DFT results

| crystal | symmetry | system | functional | calculated E_gap [eV] |
|---|---|---|---|---|
| FeCoSi | P3m1 | (11-20) in-plane biaxial strain of +2% | DFT-HSE06 | 0.00 |
| FePd3Ag | Cmcm | - | PBEsol+DMFT | 0.00 |
| ordered MoS0.5Se1.5 | Pmm2 | - | PBEsol+DMFT | 0.75 |
| ordered Ba0.75Ca0.25S | I4/mmm | - | DFT-HSE06 | 3.19 |
| C10H6O2 | P-1 | under 0.5 GPa pressure | HSE06+D3 | 3.77 |
| Bi2Si2O7 | C2/m | - | evGW0@r2SCAN | 4.02 |
| W3ZrS6Te2 | Imm2 | - | HSE06+D3(BJ) | 0.00 |
| Cs2PbF2Br4 | C2/m | - | SCAN+rVV10 | 1.57 |
| InTe2 | P-3m1 | (10-10) in-plane biaxial strain of -1% | r2SCAN+SOC | 0.00 |
| CoNiAl | P3m1 | - | DFT-PBEsol | 0.00 |
| Ru2Si | Fm-3m | - | HSEsol | 0.00 |
| NbRh2Co | Ama2 | - | HSE12 | 0.00 |